Formula	Case	Theory	Remark	Result
hydroxylated MgO(111), with 13.1 bridging OH per nm²	reaction OH* + EtSH → SEt* + H2O (surface group's replacement), 0.91 nm² cell	HSE06-D3(BJ)//r2SCAN+rVV10	not checked against measurements	reactant adsorption energy (negative if bound) -0.52 eV
adsorbate-free m-HfO2(-111)	etch step HF(g) → F (on 1 Hf) + H (on 1 O) (HF splitting its H-F bond, starting over Hf and O), 1.31 nm² cell	r2SCAN+rVV10	not checked against measurements	reactant adsorption energy before reaction (negative means binding) -0.40 eV; reaction energy relative to the separated reactants -2.23 eV
F-terminated Si0.5Ge0.5(100)-(2×1) with one F per dimer atom	etch step (*Ge)(*GeF)(*Si)SiF + HF(g) → (*Ge)(*GeF)SiF2 + *SiH (HF breaking the Si-Si back bond), at the Si that starts bonded to F at 1.59, Si at 2.35, Ge at 2.39 and Ge at 2.47 Å, whose 2.35 Å bond breaks, 1.22 nm² cell	HSE06-D3(BJ)//r2SCAN+rVV10	not checked against measurements; one random arrangement of the alloy	E_ads of the reactant (negative if bound) -0.47 eV; product energy relative to the separated reactants -0.68 eV
Si(100)-(2×1), with one F on each dimer atom	etch step (*Si)SiF3 + HF(g) → *SiH + SiF4(g) (HF breaking the last Si-Si back bond; once the site has reacted with 2 F2; Ge in place of one of the site's Si neighbours), 1.18 nm² cell	HSE06-D3(BJ)//r2SCAN+rVV10	not checked against measurements	reactant adsorption energy before reaction (negative means binding) -0.19 eV; ΔE_rxn (separated reactants → separated products) -1.27 eV; ΔE from separated reactants to adsorbed products, prior to desorption -1.65 eV; energy of the desorbed gaseous product relative to its adsorbed state 0.37 eV
α-cristobalite SiO2(101) with 4.9 Q3 silanols per nm²	etch step (*NH)2(*O)SiF + H(g) → (*NH)(*O)SiHF + *NH• (H• breaking the Si-N back bond, from the Si side; NH in place of two of the site's O neighbours), 1.63 nm² cell	rev-vdW-DF2//r2SCAN+rVV10	not checked against measurements	reactant adsorption energy before reaction (negative means binding) -0.08 eV
β-phase Si3N4 (0001) surface functionalized with NH2 at 6.0 groups/nm² and NH at 6.0 groups/nm²	etch step (*N)2(*NH)Si(SH) + HF(g) → (*N)2(*NH)SiF + H2S(g) (HF replacing SH), 1.50 nm² cell	HSE06-D3(BJ)//r2SCAN+rVV10 with a CCSD(T) cluster correction	not checked against measurements	E_ads of the reactant (negative if bound) -0.35 eV; ΔE (separated reactants → separated products) -0.85 eV; reaction energy before product desorption (relative to isolated reactants) -1.16 eV; energy required to desorb the volatile reaction product 0.30 eV
Rh(111) surface, no adsorbates or surface termination groups	reaction H2 → H* + H* (dissociative adsorption), 0.99 nm² cell	rev-vdW-DF2//r2SCAN+rVV10	not checked against measurements; its electronic state is in doubt; r2SCAN+rVV10's magnetism here may be an artefact	reactant adsorption energy (negative if bound) -0.45 eV; reaction energy from separated reactants to product -1.01 eV
bare α-Al2O3(0001)	reaction MoF6 → MoF5* + F* (dissociative adsorption), 1.37 nm² cell	r2SCAN+rVV10	not checked against measurements; the path was followed in a higher electronic state; the surface has already gained unpaired spins	reactant adsorption energy (negative if bound) -1.57 eV
α-AlF3(01-12) at its sixfold site	ligand transfer F* + SiHCl(CH3)2 → Cl* + SiHF(CH3)2, which hands Cl to a top Al atom (originally bonded to 6 F), 1.92 nm² cell	rev-vdW-DF2//r2SCAN+rVV10	not checked against measurements	reactant adsorption energy before reaction (negative means binding) -0.93 eV; ΔE_rxn (separated reactants → separated products) -0.02 eV; ΔE from separated reactants to adsorbed products, prior to desorption -1.35 eV; energy of the desorbed gaseous product relative to its adsorbed state 1.34 eV
H/Ge(110) at a coverage of one H on every top-layer Ge atom	etch step (*Ge)(*GeH)2GeH + MeOH(g) → (*Ge)(*GeH)2Ge(OCH3) + H2(g) (MeOH replacing H), 1.36 nm² cell	r2SCAN+rVV10	not checked against measurements	E_ads of the reactant (negative if bound) -0.23 eV; ΔE (separated reactants → separated products) -0.16 eV; reaction energy before product desorption (relative to isolated reactants) -0.19 eV; energy required to desorb the volatile reaction product 0.03 eV
Al(111) surface, no adsorbates or surface termination groups	reaction Mo(CO)6 → Mo(CO)5* + CO* (dissociative adsorption), 1.10 nm² cell	rev-vdW-DF2//r2SCAN+rVV10	not checked against measurements	reactant adsorption energy (negative if bound) -0.33 eV; reaction energy from separated reactants to product -0.58 eV; ΔE_rxn from the separated reactants to the product, at the most favourable site found -0.67 eV
GaN(10-10) facet whose top Ga atoms each carry one OH and whose top N atoms each carry one H	etch step *Ga + *OH + HF(g) → *Ga-F + H2O(g) (HF turning OH into H2O), 0.99 nm² cell	HSE06-D3(BJ)//r2SCAN+rVV10	not checked against measurements	E_ads of the reactant (negative if bound) -0.78 eV; ΔE (separated reactants → separated products) -0.20 eV; reaction energy ΔE at the most favourable site found (isolated reactants to isolated products) -0.20 eV; reaction energy before product desorption (relative to isolated reactants) -0.63 eV; energy required to desorb the volatile reaction product 0.42 eV
hydroxylated wurtzite ZnO(0001), with 5.6 bridging OH per nm²	reaction O-H* + Sn(OMe)4 → O-Sn(OMe)3* + MeOH (first ligand exchange), 1.08 nm² cell	RPBE//r2SCAN+rVV10	not checked against measurements; other bonds change too; the polar slab has an unscreened field	reactant adsorption energy (negative if bound) -0.97 eV
otherwise H-terminated 4H-SiC(000-1) with bilayer steps	reaction C2H2(g) → C2H2* (addition to dangling bonds; one C atom bonds to each site) at two neighbouring atoms of a step's edge (bare Si and bare Si), 2.62 nm² cell	RPBE//r2SCAN+rVV10	not checked against measurements; a structure isn't fully relaxed; its electronic state is in doubt	reactant adsorption energy (negative if bound) 0.03 eV; reaction energy from separated reactants to product -3.32 eV